Formula & System & Theory & Remark & Bulk ⟨Δz⟩ (mean out-of-plane polar cation–anion offset) [Å] \\
\hline
short-circuited Pt(111)/Hf$_{0.5}$Zr$_{0.5}$O$_2$(111)/Pt(111) capacitor with the film in the ferroelectric Pca2_1 phase & 6 cation planes thick, ordered alloy, fcc Pt strained to fit the film, abrupt single-domain model, polarization counted from cubic fluorite, with 1 O removed for each outermost cation at its top interface, polarized toward the top interface & r2SCAN+rVV10 & not checked against measurements; the film became polar in the plane at an interface & 0.17 \\
shorted FeCAP made of (001)-oriented Pca21 HfO$_2$ and (111)-oriented, nitrogen-terminated TiN electrodes & 8 cation monolayers, rocksalt TiN epitaxially strained to the ferroelectric, atomically sharp interfaces, monodomain, P referenced to the Fm-3m fluorite phase & r2SCAN+rVV10 & not checked against measurements & 0.29 \\
shorted FeCAP made of (001)-oriented Pca21 Hf$_{0.5}$Zr$_{0.5}$O$_2$ and (111)-oriented, tantalum-terminated TaN electrodes & ordered alloy slab spanning 8 cation planes, NaCl-structure TaN constrained to the film's in-plane lattice, one domain, abrupt interfaces, 1/2 extra nitrogen per outermost cation at the top interface, P referenced to cubic fluorite and pointing at that interface & r2SCAN+rVV10 & not checked against measurements; the film became distorted at an interface & 0.29 \\
wurtzite-structured Al$_{0.75}$Y$_{0.25}$N(0001) thin film with hafnium (0001) top and bottom electrodes shorted together & 8-cation-layer film, minority cations ordered in zigzag chains, hcp-Hf electrodes strained to the film lattice, monodomain & r2SCAN+rVV10 & not checked against measurements & 0.57 \\
shorted metal-insulator-metal capacitor with TiC(110) electrodes and a wurtzite AlN(0001) dielectric & single-domain film of 8 cation layers, rocksalt TiC strained to the film lattice & r2SCAN+rVV10 & not checked against measurements & 0.59 \\